crystal & space group & method & difference between the lowest direct and fundamental band gaps (E$_{dir}$ − E$_g$) in DD-r2SCANH [eV] \\
\hline
pyrite-type ruthenium disulfide & #205 & DD-r2SCANH with spin-orbit coupling & 0.30 \\
ilmenite-type magnesium metastannate & - & DD-r2SCANH with spin-orbit coupling & 0.21 \\
Cu2ZnSiSeS3 & Cm & DD-r2SCANH with spin-orbit coupling & 0.00 \\
hemimorphite (Zn$_4$Si$_2$O$_7$(OH)$_2$·H$_2$O) & - & DD-r2SCANH with spin-orbit coupling & 0.24 \\